DFT results

formula  theory  remark  0 K thermochemical threshold energy [eV]
gas-phase dissociative electron attachment e⁻ + Hf(NMe2)3(O2CH) → Hf(NMe2)2(O2CH) + NMe2⁻  PBE0-D3(BJ)//ωB97X-D3(BJ)  not checked against measurements  3.65
the gas-phase ion-pair formation e⁻ + TaCl4(NiPr2) → TaCl3(NiPr2)⁺ + Cl⁻ + e⁻  PBE0-D3(BJ)//ωB97X-D3(BJ)  not checked against measurements  6.30